DFT results

Formula	Case	Theory	Remark	Result
Ir(111), with a quarter layer of O in fcc hollows (2×2)	C atom (bonded to 3 H and N; C-N 1.46 Å; one of 2 alike) of intact adsorbed SiMe2(NMe2)2, coverage 0.98 per nm²	RPBE ΔSCF on r2SCAN+rVV10 geometries	not checked against measurements	EB(C 1s) + Φ(adsorbate-free surface) − EB(C 1s, C bonded to 3 H and N in SiMe2(NMe2)2 gas) -0.04 eV
bare RuAl (110) substrate	C atom (in C6H15NSi; bonded to 3 H and C; one of 4 alike) of reacted SiH3(NiPr2) (split into C6H15NSi (on Al and Ru) and 2 × H (on Ru)), coverage 1.00 per nm²	PBEsol ΔSCF on r2SCAN+rVV10 geometries	not checked against measurements; other products may be lower; the hole is probably overscreened in this small cell; a charge-transfer final state, so the main line may lie higher	vacuum-referenced C 1s binding-energy shift (work function of the adsorbate-free surface added) vs. gas-phase SiH3(NiPr2) (C bonded to 3 H and C) -0.44 eV
Mo(110), with half a layer of O in threefold hollows (2×1)	C atom (bonded to 2 H, C and S) of intact adsorbed EtSH, coverage 0.89 per nm²	PBEsol ΔSCF on r2SCAN+rVV10 geometries	not checked against measurements; at best metastable, as a reacted form is lower	core-level C 1s binding-energy shift (relative to C bonded to 2 H, C and S in gaseous EtSH, after adding the adsorbate-free surface's work function) -0.99 eV
Ru(0001), with a quarter layer of O in hcp hollows (2×2)	C atom (in C6H18N3Ti; bonded to 3 H and N; one of 6 alike) of the adsorbed product of the step Ti(NMe2)4 → Ti(NMe2)3* + NMe2*, coverage 0.99 per nm²	RPBE ΔSCF on r2SCAN+rVV10 geometries	not checked against measurements; the product may have lower forms; the hole is probably overscreened in this small cell; a charge-transfer final state, so the main line may lie higher	C 1s binding energy shift with respect to C bound to 3 H and one N in gas-phase TDMAT (work function of the adsorbate-free surface added) 0.23 eV